{"formula": "titanium disilicide", "sg": "Fddd", "case": "C54 cell with b < a < c, [010] tension with full relaxation of lateral and shear stresses", "xc": "r²SCAN", "true tensile stress (at 1% tensile strain) [GPa]": 3.14, "true tensile stress (at 2.5% tensile strain) [GPa]": 7.42, "true tensile stress (at 5% tensile strain) [GPa]": 13.5, "true tensile stress (at 7.5% tensile strain) [GPa]": 18.5, "true tensile stress (at 10% tensile strain) [GPa]": 22.4, "true tensile stress (at 12.5% tensile strain) [GPa]": 25.4}
{"formula": "the reactant complex of the gas-phase oxygen transfer WO3 + CO → WO2 + CO2", "case": "singlet", "xc": "r2SCAN-D4//ωB97X-D3(BJ)", "remark": "not checked against measurements", "enthalpy at 298 K relative to the separated reactants [kJ/mol]": -144.6}
{"formula": "clean AlN(10-10)", "case": "surface N atom (bonded to H and 3 Al; level with the adsorbate-free surface's top heavy atom) beside reacted EtSH (split into C2H5S (on Al) and H (on N)), areal coverage of 1.08 per square nanometer", "xc": "HSE06 ΔSCF on r2SCAN+rVV10 geometries", "remark": "its lab check passed, but had no case like this; other products may be lower", "core-level N 1s binding energy (from the vacuum level of the adsorbate-free surface, calibrated to one measured line) [eV]": 402.37, "core-level N 1s binding-energy shift (relative to the substrate's own line) [eV]": 1.25}
{"formula": "initially bare Ni(111), after adsorbing 6.4 S per nm²", "case": "0.62 nm² cell", "xc": "r2SCAN+rVV10", "remark": "from a provisional projection; its electronic state is in doubt", "mean ICOHP of the intact back bonds to Ni before the modification (surface Ni bonded to 1 S of the added atoms) [eV]": -1.09, "mean ICOHP of the intact back bonds to Ni after the modification (surface Ni bonded to 1 S of the added atoms) [eV]": -0.97}
{"formula": "the gas-phase oxidative addition RhCl(CO)2 + CH3OH → RhH(CH3O)Cl(CO)2", "xc": "transition-state theory with Eckart tunneling on PBE0-D3(BJ)//ωB97X-D3(BJ)", "remark": "the same calculation in ωB97M-V missed its lab check on rates; may be far slower at low pressure", "log10 of the rate constant in cm³ molecule⁻¹ s⁻¹ (100 °C, high-pressure limit)": -25.4, "log10 of the rate constant in cm³ molecule⁻¹ s⁻¹ (200 °C, high-pressure limit)": -23.1, "log10 of the rate constant in cm³ molecule⁻¹ s⁻¹ (300 °C, high-pressure limit)": -21.6, "log10 of the rate constant in cm³ molecule⁻¹ s⁻¹ (400 °C, high-pressure limit)": -20.5}
{"formula": "In,Ta co-doped antipolar orthorhombic Pbca ZrO2 with 6.25% In and 6.25% Ta on the cation sites", "case": "zero stress, one Zr28In2Ta2O64 special quasirandom structure (SQS)", "xc": "r2SCAN+rVV10", "remark": "not checked against measurements", "energy relative to the polar Pca21 phase [meV per formula unit]": -12.6}
{"formula": "interstitial H in amorphous In-Ga-Zn oxide (In:Ga:Zn = 1:4:1)", "case": "174-atom sample no. 7", "xc": "HSE", "remark": "a learned potential made the glass; not checked against measurements; the RPA puts such levels lower in energy", "transition level below conduction band (+1/-1, between each charge's most stable site, counting only the hydride at -1) [eV]": -0.39, "transition level below conduction band (+1/-1, between each charge's most stable site) [eV]": -0.39}
{"formula": "phosphosilicate glass with one P to eight Si (modelled as Si32P4O74)", "case": "one Ne atom, at one cell's lowest site, centred 2.93 Å from the nearest atom of the undisturbed glass, closest contact Ne to O 2.94 Å", "xc": "rev-vdW-DF2 on r2SCAN+rVV10 geometries", "remark": "not checked against measurements; the glass is a bond-switching model", "solution energy (from the free gas, negative if bound) [eV]": -0.10}
{"formula": "Cl-on-S substitutional defect in unsupported monolayer 2H-MoS2 subjected to 2% equibiaxial compression", "xc": "r2SCAN+rVV10", "most stable charge with Fermi level in mid gap [e]": 1}
{"formula": "H/Si(100)-(2×1) with H-Si-Si-H dimers", "case": "etch step (*O)2(*SiH)SiH + H(g) → (*O)(*SiH)SiH• + *OH (H• breaking the Si-O back bond, from the O side; O inserted in two of its back bonds), 1.18 nm² surface cell", "xc": "r2SCAN+rVV10", "length of the new O-H bond in the product [Å]": 0.97}
{"formula": "gaseous SF4Br⁺", "case": "singlet, in loosely held pieces, cation of: bromotetrafluorosulfur", "xc": "ωB97X-D3(BJ)", "zero-point energy [eV]": 0.337, "lowest harmonic wavenumber [cm-1]": 29, "highest harmonic wavenumber [cm-1]": 993}
{"formula": "monoclinic hafnium(IV) oxide", "case": "point defect Fe_i, charge +2, spin 2, about Ci symmetry, nucleus: O with 4 Hf at 2.17 to 2.24 Å, 3.09 Å from the atom with the most spin, mean of 2 alike", "xc": "HSE", "isotropic ¹⁷O hyperfine coupling a [MHz]": -0.13, "axial ¹⁷O hyperfine coupling b (A∥ = a + 2b) [MHz]": -0.48, "quadrupole coupling eQVzz/h of ¹⁷O [MHz]": -0.70, "field-gradient asymmetry η": 0.58, "net spin on the atom (in its Voronoi cell) [electrons]": 0.002, "net p spin on the atom (in its PAW sphere) [electrons]": 0.003}
{"formula": "amorphous Al2O3 with 7.2 OH per nm²", "case": "surface O atom (bonded to H and Al, and to In of the adsorbate; 0.1 Å below the adsorbate-free surface's top heavy atom) beside reacted InMe3 (split into C2H6In (on O) and CH3 (on Al)), coverage 0.90 per nm²", "xc": "r2SCAN+rVV10", "remark": "one small patch, and a learned potential made the glass; the surface is metastable, as it has a lower form; other products may be lower", "bond length O-H [Å]": 0.96, "bond length O-Al [Å]": 1.76, "bond length O-In (to the adsorbate) [Å]": 2.30}
{"formula": "HfZrO4", "sg": "Pc", "case": "vacancy of O next to interstitial H, polar orthorhombic phase, Hf and Zr in alternate (001) planes, charge -3, at a 3-fold site of O, C1 symmetry, local vibrational mode: the 2nd highest of 3", "xc": "HSE06 at r2SCAN's lattice", "harmonic wavenumber (96-site cell, one k-point) [cm-1]": 1161}
{"formula": "cerium-doped HfO2 in the polar Pca2_1 phase, Ce on 6.25% of cation sites", "case": "(001) film, equibiaxial strain +1%, one SQS realization, cell contents Hf30Ce2O64", "xc": "r2SCAN+rVV10", "remark": "not checked against measurements", "lattice constant a [Å]": 5.304, "lattice constant b [Å]": 5.097, "lattice constant c [Å]": 5.042}
{"formula": "amorphous mixed oxide of indium, gallium and zinc in the atomic proportions 2:2:1", "case": "O atom (neighbours Ga at 1.78 Å (which has 4 O), In at 2.06 Å (5 O); 2.62 Å from the defect) at interstitial H (charge -1; as H on metal; nearest metals In at 1.8 Å, In at 1.9 Å, Ga at 2.7 Å, Ga at 3.2 Å and In at 3.4 Å)", "xc": "r²SCAN", "remark": "not checked against measurements; a learned potential made the glass; usually not the lowest form at this charge; without the cell's charged background, about 0.2 eV higher per unit of positive charge; with the core hole its sign may differ", "initial-state O 1s binding-energy shift (relative to its element's mean in the defect-free film) [eV]": -0.72, "initial-state O 1s binding-energy shift (relative to the same atom without the defect) [eV]": -0.84}
{"formula": "amorphous InGaZnO4 of low density (5.24 g/cm³)", "case": "Zn atom (bonded to 4 O; to 5 O without the defect; 2.91 Å from the defect) at an O vacancy holding two H (charge +2; as one H on metal and a hydroxyl; the missing O was bonded to 2 In and 2 Zn; nearest metals In at 2.0 Å, In at 2.2 Å, Zn at 2.2 Å, Zn at 2.3 Å and Ga at 3.4 Å)", "xc": "r²SCAN", "remark": "not checked against measurements; a learned potential made the glass; without the cell's charged background, about 0.2 eV higher per unit of positive charge; with the core hole its sign may differ", "initial-state Zn 1s binding-energy shift (relative to its element's mean in the defect-free film) [eV]": 0.53, "initial-state Zn 1s binding-energy shift (relative to the same atom without the defect) [eV]": 0.56}
{"formula": "the gas-phase reaction HfI4 + SiH3OH → Hf(OSiH3)I3 + HI", "case": "second reactant: a molecular model of a lone silanol, in its smallest model; surface modeled: silica", "xc": "transition-state theory with Eckart tunneling on PW6B95-D3(BJ)//ωB97X-D3(BJ)", "remark": "not checked against measurements", "log10 of the rate constant in cm³ molecule⁻¹ s⁻¹ (100 °C, high-pressure limit)": -14.5, "log10 of the rate constant in cm³ molecule⁻¹ s⁻¹ (200 °C, high-pressure limit)": -14.5, "log10 of the rate constant in cm³ molecule⁻¹ s⁻¹ (300 °C, high-pressure limit)": -14.4, "log10 of the rate constant in cm³ molecule⁻¹ s⁻¹ (400 °C, high-pressure limit)": -14.3}
{"formula": "the gas-phase reaction Ga(NHtBu)3 → Ga(NHtBu)2 + NHtBu", "xc": "a collision-limit estimate on ωB97M-V//PBE0-D3(BJ)", "remark": "not checked against measurements", "log10 of an upper bound on the high-pressure rate constant in s⁻¹ (200 °C)": -17.2, "log10 of an upper bound on the high-pressure rate constant in s⁻¹ (300 °C)": -10.5, "log10 of an upper bound on the high-pressure rate constant in s⁻¹ (400 °C)": -5.8}
{"formula": "an isolated pair of neutral Br and Nb atoms", "case": "lowest electronic state found", "xc": "scalar-relativistic r2SCAN", "highest occupied orbital energy (0.7 Å apart) [eV]": -3.66, "highest occupied orbital energy (0.8 Å apart) [eV]": -3.61, "highest occupied orbital energy (0.9 Å apart) [eV]": -3.61, "highest occupied orbital energy (1 Å apart) [eV]": -3.62, "highest occupied orbital energy (1.1 Å apart) [eV]": -3.55, "highest occupied orbital energy (1.2 Å apart) [eV]": -3.85}
{"formula": "otherwise clean AlAs(110) surface", "case": "reaction C2H5* → H* + C2H4(g) (β-hydride elimination; the group's β H atom goes to a surface As atom that is bonded to its site) at two bonded surface atoms (Al-C2H5 and bare As), 1.36 nm² surface cell", "xc": "rev-vdW-DF2//r2SCAN+rVV10", "remark": "not checked against measurements", "reaction energy (to the separated products) [eV]": 1.65, "reaction energy (to the adsorbed products, before desorption) [eV]": 1.02, "desorption energy of the gaseous product [eV]": 0.63}
{"formula": "bare W(110)", "case": "Si2Cl6 adsorbed, 1.13 nm² cell", "xc": "r2SCAN+rVV10", "remark": "a lower, reacted state exists", "shortest distance from the molecule's Cl to the surface's W [Å]": 2.79, "net Bader charge of the adsorbed molecule [e]": -0.29}
{"formula": "clean NiAl(110)", "case": "intact adsorbed MgCp2, areal coverage of 1.08 per square nanometer", "xc": "r2SCAN on r2SCAN+rVV10 geometries", "remark": "partly dissociated, with a bond stretched by over 18%", "work function with the adsorbate [eV]": 4.29}
{"formula": "zinc-blende InAs", "sg": "F-43m", "case": "Rh on In's site", "xc": "r2SCAN+rVV10", "distance from the Rh atom to its nearest neighbour, As (charge +1) [Å]": 2.39, "displacement of the Rh atom from the lattice site (charge +1) [Å]": 0.01}
{"formula": "single gas-phase pair of neutral O and Ni atoms", "case": "lowest electronic state found, interaction energy divided by the bare nuclear Coulomb repulsion", "xc": "scalar-relativistic r2SCAN", "remark": "not checked against measurements", "screening function (0.125 Å apart)": 0.417, "screening function (0.15 Å apart)": 0.361, "screening function (0.2 Å apart)": 0.273, "screening function (0.25 Å apart)": 0.211, "screening function (0.3 Å apart)": 0.169, "screening function (0.35 Å apart)": 0.137}
{"formula": "reaction Ni(dmap)* → Ni(CH3N(CH3)CH2C(CH3)O)* + H* on Ni/Si-terminated NiSi(111)", "case": "dmap: 1-dimethylamino-2-propoxide", "xc": "r2SCAN+rVV10//rev-vdW-DF2", "remark": "this method puts whole depositions too far uphill", "reaction energy (each species adsorbed separately) [eV]": 0.34}
{"formula": "α-cristobalite SiO2(101) with 4.9 single Si-OH groups per nm²", "case": "reaction O-H* + O-HfCl3* → (O)2HfCl2* + HCl (later ligand exchange; following O-H* + HfCl4 → O-HfCl3* + HCl; the grafted Hf is bonded to one O and one OH of the surface), 1.63 nm² surface cell", "xc": "RPBE//r2SCAN+rVV10", "remark": "r2SCAN+rVV10 missed its lab check on barriers", "activation barrier [eV]": 0.62, "reverse barrier (from the adsorbed products) [eV]": 0.27, "overall barrier (largest rise from any state to a later one, desorption included) [eV]": 0.62}
{"formula": "a-GaZnO (Ga:Zn = 1:5)", "case": "Zn atom (bonded to 4 O at 1.92 to 2.00 Å), no defects, quench #2", "xc": "HSE06 on r2SCAN geometries", "remark": "such values missed their lab check; a learned potential made the glass", "quadrupole coupling C_Q of ⁶⁷Zn [MHz]": 7.8}
{"formula": "tetragonal (P42/nmc) Hf0.75Zr0.25O2 with Al on 12.5% of the cation sites and compensating vacancies on 3.12% of the O sites", "case": "stress-free, one quasi-random Hf21Zr7Al4O62 cell", "xc": "r2SCAN+rVV10", "remark": "not checked against measurements; the tetragonal cell is distorted, and is tetragonal only on average", "Hill bulk modulus [GPa]": 184, "Hill shear modulus [GPa]": 63}
{"formula": "gas-phase reaction SiCl3(OSiH3) → SiCl3 + OSiH3", "xc": "a collision-limit estimate on ωB97M-V//PBE0-D3(BJ)", "remark": "not checked against measurements", "log10 of an upper bound on the high-pressure rate constant in s⁻¹ (200 °C)": -43.2, "log10 of an upper bound on the high-pressure rate constant in s⁻¹ (300 °C)": -32.3, "log10 of an upper bound on the high-pressure rate constant in s⁻¹ (400 °C)": -24.7}
{"formula": "amorphous mixed oxide of indium, gallium and zinc in the atomic proportions 2:3:1", "case": "O atom (bonded to 1 In, 1 Ga and 2 Zn; 3.91 Å from the defect) at an O vacancy holding one H (charge +1; as H on metal; the missing O was bonded to 1 In and 2 Ga; nearest metals Ga at 2.0 Å, In at 2.0 Å, Ga at 2.4 Å, Ga at 3.5 Å and Zn at 3.5 Å)", "xc": "r²SCAN", "remark": "such values missed their lab check; a learned potential made the glass", "quadrupole coupling C_Q of ¹⁷O [MHz]": 2.84, "field-gradient asymmetry η": 0.78}
{"formula": "Cp-covered Al/Sc-terminated Al3Sc(111)", "case": "surface cell area 2.03 nm²", "xc": "rev-vdW-DF2", "remark": "the surface itself rearranges", "work function (3.0 per nm²) [eV]": 4.02, "mean Bader charge per adsorbate (3.0 per nm²) [e]": -0.62, "work function (3.4 per nm²) [eV]": 4.08, "mean Bader charge per adsorbate (3.4 per nm²) [e]": -0.63}